We ran GGA-PBE on Fe3Co4Ni5 (Pmmm) and found that its E_f is -0.05 eV/atom.
We ran GGA-PBEsol on MgCdTiSnO₆ (No. 146) and found that its E_f is -2.22 eV/atom.
We ran LDA on a sheet of CaHBr (P4/nmm) (1 layer) and found that its electron affinity (EA) is 2.95 eV.
We ran LDA on a two-dimensional (2D) nanosheet of InGa₂Sb₃Te₉ (remark: doubtful: the cell and its end members may not have kept one structure) and found that its alloy formation energy referenced to the corresponding InSbTe₃ and GaSbTe₃ sheets is 0.620 meV atom⁻¹.
We ran rev-vdW-DF2 on a sheet of SnGeSeTe (Pmc21) (3 layers) and found that its ⟨d_NN⟩ is 2.721 Å, its vertical distance between the top and bottom atoms is 14.32 Å and its mean layer spacing is 5.689 Å.
We ran PET-MAD-S 1.6+D3(BJ) (machine-learned potential) on InBiSb₂Se₂Te₄ (No. 6) and found that its S-wave velocity of the polycrystalline material is 1.549 km/s and its Debye temperature from elastic constants is 163.6 K.
We ran MACE-MPA-0 (machine-learned potential) on the (100) facet of ordered In₀.₄Al₀.₆P (No. 44) (8.0 Å thick) and found that its surface energy γ is 0.67 J/m2.
We ran SCAN on a sheet of α-GeSe (Pnma) (2 layers) (remark: doubtful) and found that its harmonic mean of the directional hole effective masses is 0.211 m₀.